Computed values

Crystal, Symmetry, Case, Theory, Result
Ba3CdSn2O8, No. 6, -, r2SCAN meta-GGA, density 6.522 g/cm³; mean distance to the nearest neighbour 2.219 Å; lattice constant a 6.507 Å; lattice constant b 3.384 Å; lattice constant c 10.31 Å; β of the conventional cell 93.60 °
ordered Mg0.4Zn0.6Se0.8Te0.2, No. 160, -, SevenNet-l3i5 (machine-learned potential), energy of formation -0.8 eV/atom
SrPt2Zn3, No. 191, -, PET-MAD-S 1.6 (machine-learned potential), volume 18 Å³/atom
TaAsP, No. 129, -, r2SCAN meta-GGA, "resistivity times mean free path, ρλ (along c) 27.13 10⁻¹⁶ Ω m²"
HfSe2IBr, No. 5, -, r²SCAN+D3(BJ), energy of formation -1.2 eV/atom
CsLiCdO2, No. 156, -, MS-PBEl, mean electron mass 0.30 m_e
BeZn3S2TeSe, No. 38, -, r2SCAN meta-GGA, mean distance from Te to its 4 nearest neighbours 2.513 Å
ordered Mg2Sn0.75Ge0.25, No. 221, -, GGA-PBEsol, shear modulus (Hill average) 29.08 GPa; Young's modulus (Hill average) 71.93 GPa; highest zone-centre vibration of the computed cell 293.2 cm⁻¹; energy of mixing from Mg2Ge and Mg2Sn in the Fm-3m structure 11.07 meV/atom; Poisson's ratio (Hill average) 0.237; longitudinal speed of sound in a polycrystal 4.891 km/s
BeZn3S3Se, No. 160, -, mBJ, hole mass (harmonic mean over directions) 0.586 m_e
TiVRu2, No. 123, -, GGA-PBEsol, bulk modulus 255 GPa
TiGeO4, I-4m2, -2% biaxial strain in the (001) plane, rigid-ion Morse (force field), "energy relative to the unstrained cell 9.467 meV/atom; mean in-plane stress, positive in tension -7.037 GPa"
CsNO2, No. 8, -, DFT-LDA, lowest optical phonon at the zone centre (negative if imaginary) 57.17 cm⁻¹